Computed values

| crystal | symmetry | functional | result |
|---|---|---|---|
| tin ditelluride | R-3m, no. 166 | r2SCAN+D3(BJ) | mass density 6.497 g/cm^3; average distance from each atom to its closest neighbor 2.966 Å; a 4.156 Å; unit cell dimension c 19.16 Å; ⟨dNN⟩ (Te site, 3-fold coordination) 2.966 Å |
| PbSi2 | P3m1, no. 156 | SCAN | atomic volume 25.7 Å^3/atom |